Ti2CH in R-3m by r2SCAN (remark: doubtful: it includes the strain energy of another functional's geometry) -> E_form -0.78 eV atom⁻¹